## As₂In₅P₃ [I4̄m2]
DFT-PBE results
V/N: 28 A^3/atom

## AlCoCuNi [I4̄m2]
SevenNet-l3i5 (machine-learned potential) results
V/N: 12 A^3/atom